Computed values

When BaIrNiCu (R3m) (-0.8% biaxial strain in the (0001) plane) is calculated with PET-OMat-S (machine-learned potential) (remark: without LO-TO splitting), the highest Γ-point phonon frequency is 239 cm^-1.
When Ca3STe2 (I4/mmm, tetragonal) is calculated with MN15, the calculated electronic band gap is 3.7 eV.
When HgCd3Te4 (R3m, rhombohedral) (+0.75% uniaxial strain parallel to [1-100]) is calculated with evGW0@r²SCAN, the calculated smallest direct gap is 0.919 eV. As measured, Cd0.75Hg0.25Te (alloy, F-43m) has an optical gap of 1.03 eV (film, electrodeposited, annealed at 300 C, optical absorption).
We ran DFT (r2SCAN) on MgCN2 (R-3m, rhombohedral) (under uniaxial strain of -3% in the [11-20] direction, other dimensions fixed) and found that its strain energy per atom is 5.653 meV per atom and its uniaxial stress σ (positive in tension) is -5.293 GPa.
We ran SevenNet-l3i5 (machine-learned potential) on Mg8Cu2AlZn (P422) (+0.5% uniaxial strain along [001]) and found that its mean atomic volume is 19 Å³/atom.
When AlCsSe2 (Ama2, orthorhombic) (constrained to the CsAlTe2 lattice) is calculated with DFT (r2SCAN), the mean NN distance is 2.786 Å and the mean distance d_avg of the 2 nearest atoms from the Se site is 2.442 Å.
We ran PBEsol+DMFT on Al4CuMo (I4/mmm, tetragonal) and found that its calculated electronic band gap is 0.0 eV.
When HfZr2C2N (P-3m1, trigonal) (constrained to the Zr2NbC2N lattice) is calculated with MS2, the calculated electronic band gap is 0.0 eV.
We ran DFT-PBEsol on Al2GaInSb4 (P-4m2, tetragonal) and found that its mean atomic volume is 30 Å³/atom.
When Ti3TaIn2 (P-3m1) is calculated with r²SCAN+SOC, the formation energy is -0.2 eV/atom.
We ran N12 on delafossite CuScO2 (R-3m, rhombohedral) and found that its lowest optical phonon frequency at Γ (imaginary shown as negative) is 129.0 cm^-1.
When ZnNi2Au (I-4m2, tetragonal) is calculated with hybrid DFT (HSE06), the calculated electronic band gap is 0.0 eV.
We ran PET-OMat-S (machine-learned potential) on IrRuMoO6 (P3m1, trigonal) and found that its elastic constant C44 is 151.9 GPa, its νH is 0.307, its polycrystalline longitudinal elastic wave velocity vl is 6.883 km/s, its vt (polycrystal) is 3.633 km/s and its Debye temperature from elastic constants is 562.1 K.
We ran DFT (r2SCAN) on In7P2As2Sb3 (R3m, rhombohedral) (+2.4% uniaxial strain parallel to [0001]) and found that its lowest optical phonon frequency at Γ (imaginary shown as negative) is 22.99 cm^-1.
When MgB2GeO6 (R-3, rhombohedral) (+3% equibiaxial strain in (11-20)) is calculated with DFT-PBEsol, the strain energy per atom is 14.85 meV per atom and the average in-plane stress (tensile positive) is 8.500 GPa.
When Al4N3P (P-43m, cubic) (+1.5% equibiaxial strain in (001)) is calculated with MS0, the calculated electronic band gap is 0.0 eV.